Calculated properties

Pt(MeCp)(CH3) adsorbed on Pt(111) by rev-vdW-DF2 → shortest platinum-platinum bond from adsorbate to surface 2.52 Å, shortest C-Pt distance (adsorbate C, surface Pt) 2.10 Å, intra-adsorbate Pt–C bond length 2.04 Å, r_max(C–C), adsorbate-internal bonds 1.51 Å